Crystal & Symmetry & Theory & Remark & Energy of mixing from Rb2LaInO4 and Tl2LaInO4 in the P2/m structure [meV/atom] \\
\hline
RbTlLaInO4 & P2/m & DFT (r2SCAN) & - & 0.030 \\
Rb3TlLa2In2O8 & C2/m & DFT (r2SCAN) & doubtful: the cell and its end members may not have kept one structure & -0.644 \\